Computed values

Calculations on orthorhombic Cr2HfZrN4 (Cmmm, no. 65) with HSEsol yield a largest local spin magnetic moment μ_spin of 3.185 μB.